Simulation summary

Formula & Symmetry & System & Functional & Result \\
\hline
Li6NBr3 & Fm-3m & - & the Bethe-Salpeter equation (on r2SCAN's bands) & BSE-calculated electron–hole binding energy of the lowest-lying spin-singlet exciton 0.475 eV; energy offset ΔE of the lowest optically bright exciton from the lowest singlet state 0.000 meV; total oscillator strength per unit volume of the lowest-energy bright exciton 1.65 per nm³ \\
Sn(NH3)2Br2 & Imm2, orthorhombic & - & the Bethe-Salpeter equation (on r2SCAN's bands) & BSE-calculated electron–hole binding energy of the lowest-lying spin-singlet exciton 0.689 eV; energy offset ΔE of the lowest optically bright exciton from the lowest singlet state 0.000 meV; total oscillator strength per unit volume of the lowest-energy bright exciton 4.37 per nm³; lowest bright exciton oscillator strength for optimally polarised light 13.1 per nm³; ΔE_ST 360.9 meV \\
γ-KNO3 & - & gap: G0W0 & the Bethe-Salpeter equation (on r2SCAN's bands) & BSE-calculated electron–hole binding energy of the lowest-lying spin-singlet exciton 4.483 eV; energy offset ΔE of the lowest optically bright exciton from the lowest singlet state 3316 meV; ΔE_ST 414.4 meV \\
CaCrO4 & I41/amd, tetragonal & - & the Bethe-Salpeter equation (on r2SCAN's bands) & BSE-calculated electron–hole binding energy of the lowest-lying spin-singlet exciton 2.035 eV; energy offset ΔE of the lowest optically bright exciton from the lowest singlet state 528 meV; total oscillator strength per unit volume of the lowest-energy bright exciton 0.27 per nm³; ΔE_ST 432.2 meV \\
Na3POS3 & Cmc21, orthorhombic & gap: G0W0 & the Bethe-Salpeter equation (on r2SCAN's bands) & BSE-calculated electron–hole binding energy of the lowest-lying spin-singlet exciton 1.251 eV; energy offset ΔE of the lowest optically bright exciton from the lowest singlet state 249 meV; offset above S_1 of the lowest singlet exciton that is not optically dark 249 meV; total oscillator strength per unit volume of the lowest-energy bright exciton 0.19 per nm³; lowest bright exciton oscillator strength for optimally polarised light 0.6 per nm³; ΔE_ST 428.4 meV \\
Sr3Ag2O6 & Pmmm, orthorhombic & - & the Bethe-Salpeter equation (on r2SCAN's bands) & BSE-calculated electron–hole binding energy of the lowest-lying spin-singlet exciton 1.056 eV; ΔE_ST 341.8 meV \\
Ac2NbO4N & Pnma, orthorhombic & - & the Bethe-Salpeter equation (on r2SCAN's bands) & BSE-calculated electron–hole binding energy of the lowest-lying spin-singlet exciton 0.892 eV; energy offset ΔE of the lowest optically bright exciton from the lowest singlet state 5 meV; offset above S_1 of the lowest singlet exciton that is not optically dark 5 meV; total oscillator strength per unit volume of the lowest-energy bright exciton 2.36 per nm³; lowest bright exciton oscillator strength for optimally polarised light 7.1 per nm³; ΔE_ST 107.5 meV \\
ScOCl & Pmmn & - & the Bethe-Salpeter equation (on r2SCAN's bands) & BSE-calculated electron–hole binding energy of the lowest-lying spin-singlet exciton 1.045 eV; energy offset ΔE of the lowest optically bright exciton from the lowest singlet state 17 meV; offset above S_1 of the lowest singlet exciton that is not optically dark 17 meV; total oscillator strength per unit volume of the lowest-energy bright exciton 1.99 per nm³; lowest bright exciton oscillator strength for optimally polarised light 6.0 per nm³; ΔE_ST 126.4 meV \\
SeOF2 & Pca21, orthorhombic & - & the Bethe-Salpeter equation (on r2SCAN's bands) & BSE-calculated electron–hole binding energy of the lowest-lying spin-singlet exciton 2.293 eV; offset above S_1 of the lowest singlet exciton that is not optically dark 0.000 meV; ΔE_ST 680.7 meV \\
danburite (CaSi2B2O8) & - & gap: G0W0 & the Bethe-Salpeter equation (on r2SCAN's bands) & BSE-calculated electron–hole binding energy of the lowest-lying spin-singlet exciton 0.968 eV; offset above S_1 of the lowest singlet exciton that is not optically dark 151 meV; ΔE_ST 150.5 meV \\
Hg2SO4 & C2, monoclinic & - & the Bethe-Salpeter equation (on r2SCAN's bands) & BSE-calculated electron–hole binding energy of the lowest-lying spin-singlet exciton 0.407 eV; energy offset ΔE of the lowest optically bright exciton from the lowest singlet state 0.000 meV \\
BaCaAs2O7 & P-1, triclinic & gap: G0W0 & the Bethe-Salpeter equation (on r2SCAN's bands) & BSE-calculated electron–hole binding energy of the lowest-lying spin-singlet exciton 1.240 eV; energy offset ΔE of the lowest optically bright exciton from the lowest singlet state 474 meV; offset above S_1 of the lowest singlet exciton that is not optically dark 10 meV; total oscillator strength per unit volume of the lowest-energy bright exciton 0.26 per nm³; lowest bright exciton oscillator strength for optimally polarised light 0.8 per nm³; ΔE_ST 337.3 meV \\
beta-SnF2 & P212121, orthorhombic & - & the Bethe-Salpeter equation (on r2SCAN's bands) & BSE-calculated electron–hole binding energy of the lowest-lying spin-singlet exciton 0.835 eV; energy offset ΔE of the lowest optically bright exciton from the lowest singlet state 16 meV; offset above S_1 of the lowest singlet exciton that is not optically dark 16 meV; total oscillator strength per unit volume of the lowest-energy bright exciton 6.44 per nm³; lowest bright exciton oscillator strength for optimally polarised light 19.3 per nm³; ΔE_ST 873.4 meV \\
Cs2LiInCl6 & Fm-3m, cubic & - & the Bethe-Salpeter equation (on r2SCAN's bands) & BSE-calculated electron–hole binding energy of the lowest-lying spin-singlet exciton 0.939 eV; energy offset ΔE of the lowest optically bright exciton from the lowest singlet state 337 meV; total oscillator strength per unit volume of the lowest-energy bright exciton 1.67 per nm³; ΔE_ST 179.7 meV \\
liberite (Li2BeSiO4) & - & gap: G0W0 & the Bethe-Salpeter equation (on r2SCAN's bands) & BSE-calculated electron–hole binding energy of the lowest-lying spin-singlet exciton 1.160 eV; offset above S_1 of the lowest singlet exciton that is not optically dark 200 meV; ΔE_ST 220.8 meV \\
NaHF2 & Pnnm, orthorhombic & gap: G0W0 & the Bethe-Salpeter equation (on r2SCAN's bands) & BSE-calculated electron–hole binding energy of the lowest-lying spin-singlet exciton 2.388 eV; energy offset ΔE of the lowest optically bright exciton from the lowest singlet state 189 meV; offset above S_1 of the lowest singlet exciton that is not optically dark 189 meV; total oscillator strength per unit volume of the lowest-energy bright exciton 2.68 per nm³; lowest bright exciton oscillator strength for optimally polarised light 8.0 per nm³; ΔE_ST 272.2 meV \\
TiGe2SiO8 & C2 & gap: G0W0 & the Bethe-Salpeter equation (on r2SCAN's bands) & BSE-calculated electron–hole binding energy of the lowest-lying spin-singlet exciton 2.352 eV; energy offset ΔE of the lowest optically bright exciton from the lowest singlet state 469 meV; offset above S_1 of the lowest singlet exciton that is not optically dark 214 meV; total oscillator strength per unit volume of the lowest-energy bright exciton 0.18 per nm³; lowest bright exciton oscillator strength for optimally polarised light 0.6 per nm³; ΔE_ST 97.7 meV \\
BaAl4O7 & P-31c & gap: G0W0 & the Bethe-Salpeter equation (on r2SCAN's bands) & BSE-calculated electron–hole binding energy of the lowest-lying spin-singlet exciton 0.605 eV; energy offset ΔE of the lowest optically bright exciton from the lowest singlet state 0.000 meV; offset above S_1 of the lowest singlet exciton that is not optically dark 0.000 meV; total oscillator strength per unit volume of the lowest-energy bright exciton 0.33 per nm³; lowest bright exciton oscillator strength for optimally polarised light 0.5 per nm³; ΔE_ST 77.5 meV \\
GaGeO2(PO4) & P1, triclinic & - & the Bethe-Salpeter equation (on r2SCAN's bands) & BSE-calculated electron–hole binding energy of the lowest-lying spin-singlet exciton 1.186 eV; energy offset ΔE of the lowest optically bright exciton from the lowest singlet state 0.000 meV; total oscillator strength per unit volume of the lowest-energy bright exciton 0.39 per nm³; ΔE_ST 400.7 meV \\
HBO2 & Cc & gap: G0W0 & the Bethe-Salpeter equation (on r2SCAN's bands) & BSE-calculated electron–hole binding energy of the lowest-lying spin-singlet exciton 1.008 eV; energy offset ΔE of the lowest optically bright exciton from the lowest singlet state 0.000 meV; total oscillator strength per unit volume of the lowest-energy bright exciton 1.38 per nm³; ΔE_ST 180.5 meV \\
KBr3 & Pnnm & - & the Bethe-Salpeter equation (on r2SCAN's bands) & BSE-calculated electron–hole binding energy of the lowest-lying spin-singlet exciton 2.022 eV; ΔE_ST 530.8 meV \\
α-Li3N & - & gap: HSE06 & the Bethe-Salpeter equation (on r2SCAN's bands) & BSE-calculated electron–hole binding energy of the lowest-lying spin-singlet exciton 0.175 eV; energy offset ΔE of the lowest optically bright exciton from the lowest singlet state 0.000 meV; total oscillator strength per unit volume of the lowest-energy bright exciton 0.63 per nm³; lowest bright exciton oscillator strength for optimally polarised light 0.9 per nm³ \\
Zn2Se4O9 & P-1, triclinic & gap: G0W0 & the Bethe-Salpeter equation (on r2SCAN's bands) & BSE-calculated electron–hole binding energy of the lowest-lying spin-singlet exciton 0.517 eV; energy offset ΔE of the lowest optically bright exciton from the lowest singlet state 33 meV; offset above S_1 of the lowest singlet exciton that is not optically dark 33 meV; total oscillator strength per unit volume of the lowest-energy bright exciton 1.98 per nm³; lowest bright exciton oscillator strength for optimally polarised light 6.0 per nm³; ΔE_ST 1183.0 meV \\
K4HBr3 & Pm-3m & - & the Bethe-Salpeter equation (on r2SCAN's bands) & BSE-calculated electron–hole binding energy of the lowest-lying spin-singlet exciton 1.504 eV; energy offset ΔE of the lowest optically bright exciton from the lowest singlet state 0.000 meV; offset above S_1 of the lowest singlet exciton that is not optically dark 0.000 meV; total oscillator strength per unit volume of the lowest-energy bright exciton 5.77 per nm³; lowest bright exciton oscillator strength for optimally polarised light 5.8 per nm³; ΔE_ST 764.1 meV \\
Rb2AgBiCl6 & Fm-3m & - & the Bethe-Salpeter equation (on r2SCAN's bands) & BSE-calculated electron–hole binding energy of the lowest-lying spin-singlet exciton 0.638 eV; energy offset ΔE of the lowest optically bright exciton from the lowest singlet state 117 meV; total oscillator strength per unit volume of the lowest-energy bright exciton 4.44 per nm³; lowest bright exciton oscillator strength for optimally polarised light 4.4 per nm³; ΔE_ST 121.7 meV \\
BiCl3 & P63/mmc, hexagonal & - & the Bethe-Salpeter equation (on r2SCAN's bands) & BSE-calculated electron–hole binding energy of the lowest-lying spin-singlet exciton 0.982 eV; ΔE_ST 717.2 meV \\
Li2MgO2 & P-3m1 & gap: G0W0 & the Bethe-Salpeter equation (on r2SCAN's bands) & BSE-calculated electron–hole binding energy of the lowest-lying spin-singlet exciton 0.795 eV; energy offset ΔE of the lowest optically bright exciton from the lowest singlet state 0.000 meV; total oscillator strength per unit volume of the lowest-energy bright exciton 2.84 per nm³; lowest bright exciton oscillator strength for optimally polarised light 8.5 per nm³; ΔE_ST 179.3 meV \\
MgTi2O2(PO4)2 & P-1, triclinic & gap: G0W0 & the Bethe-Salpeter equation (on r2SCAN's bands) & BSE-calculated electron–hole binding energy of the lowest-lying spin-singlet exciton 1.420 eV; energy offset ΔE of the lowest optically bright exciton from the lowest singlet state 422 meV; offset above S_1 of the lowest singlet exciton that is not optically dark 0.000 meV; total oscillator strength per unit volume of the lowest-energy bright exciton 2.08 per nm³; lowest bright exciton oscillator strength for optimally polarised light 6.3 per nm³; ΔE_ST 40.0 meV \\
CsTiOF3 & P-62m, hexagonal & - & the Bethe-Salpeter equation (on r2SCAN's bands) & BSE-calculated electron–hole binding energy of the lowest-lying spin-singlet exciton 1.775 eV; energy offset ΔE of the lowest optically bright exciton from the lowest singlet state 38 meV; offset above S_1 of the lowest singlet exciton that is not optically dark 38 meV; total oscillator strength per unit volume of the lowest-energy bright exciton 1.35 per nm³; lowest bright exciton oscillator strength for optimally polarised light 4.0 per nm³; ΔE_ST 105.6 meV \\
As3O3Br3 & P31m & - & the Bethe-Salpeter equation (on r2SCAN's bands) & BSE-calculated electron–hole binding energy of the lowest-lying spin-singlet exciton 1.074 eV; energy offset ΔE of the lowest optically bright exciton from the lowest singlet state 0.000 meV; total oscillator strength per unit volume of the lowest-energy bright exciton 3.14 per nm³; lowest bright exciton oscillator strength for optimally polarised light 9.4 per nm³; ΔE_ST 507.5 meV \\
CsHF2 & Pmn21, orthorhombic & gap: G0W0 & the Bethe-Salpeter equation (on r2SCAN's bands) & BSE-calculated electron–hole binding energy of the lowest-lying spin-singlet exciton 1.762 eV; energy offset ΔE of the lowest optically bright exciton from the lowest singlet state 80 meV; total oscillator strength per unit volume of the lowest-energy bright exciton 0.19 per nm³; ΔE_ST 160.0 meV \\
Sr2AtIF2 & P4mm, tetragonal & - & the Bethe-Salpeter equation (on r2SCAN's bands) & BSE-calculated electron–hole binding energy of the lowest-lying spin-singlet exciton 0.467 eV; energy offset ΔE of the lowest optically bright exciton from the lowest singlet state 0.000 meV; total oscillator strength per unit volume of the lowest-energy bright exciton 4.26 per nm³; lowest bright exciton oscillator strength for optimally polarised light 6.4 per nm³ \\